formula  symmetry  case  method  remark  lattice thermal conductivity at 300 K (1e17 defects/cm³) [W/(m K)]  lattice thermal conductivity at 300 K (1e18 defects/cm³) [W/(m K)]  lattice thermal conductivity at 300 K (1e19 defects/cm³) [W/(m K)]  lattice thermal conductivity at 300 K (1e20 defects/cm³) [W/(m K)]  lattice thermal conductivity at 300 K (1e21 defects/cm³) [W/(m K)]
4H-silicon carbide  P6_3mc  Ti interstitial, 4H stacking, charge +2, 2 unpaired electrons, free carriers not scattering phonons, mean over directions  HSE06 (partly with r2SCAN force constants) + T-matrix and Boltzmann transport  the same calculation in r2SCAN missed its lab check on dopants that give free carriers; the defect's scattering is probably a little low; leaves out scattering by the defect's spin or reorientation; from a small supercell, whose images affect the defect strongly  471  462  402  232  94.4
indium gallium zinc oxide  R3m  substitutional Rh impurity at the In site, ordered structural model, uncharged defect, orientation-averaged  PBEsol (partly with r2SCAN force constants) + T-matrix and Boltzmann transport  the same calculation in r2SCAN missed its lab check; the real, disordered material conducts heat much less well  22.7  22.7  22.6  21.5  16.8